First-principles data

crystal & case & functional & remark & result \\
\hline
free-standing (100) slab of monoclinic (P21/c) ZrO2 with 6 cation layers & surface loading of 2 HCl for every 28 Å² of each face & HSE06 on r2SCAN+rVV10 geometries & this method missed its lab check; sensitive to the arrangement of H; the k-mesh can miss a band edge & ionisation energy I from bulk Ev (mean of top and bottom faces) 9.41 eV \\
(111)-cut slab of r-phase (R3) HfO2 with 8 cationic layers and vacuum on both sides & surfaces labeled by the direction of P in the as-cut film, nothing adsorbed, axes of the 5.1 × 5.1 × 5.1 Å cell & r2SCAN+rVV10 & not checked against measurements; the film left that phase as it relaxed, and what it became depends on the search; the k-mesh can miss a band edge & ionisation energy EI on the P+ side 3.59 eV; E_vac − E_VBM at the negative polar surface 7.29 eV; P+ surface electron affinity 2.14 eV; electron affinity E_vac − EC on the side with negative bound polarization charge 5.83 eV; calculated energy band gap (counting any surface states) 1.46 eV \\
a free-standing (-111) film of 3 cation layers cut from monoclinic (P21/c) Hf0.5Zr0.5O2 & Hf and Zr in alternate planes, bare & one-shot HSE06 on r2SCAN+rVV10 orbitals and geometries & not checked against measurements; the k-mesh can miss a band edge & ionisation energy (mean of both faces) 7.59 eV; EA (average of both surfaces) 2.22 eV; calculated energy band gap (counting any surface states) 5.37 eV \\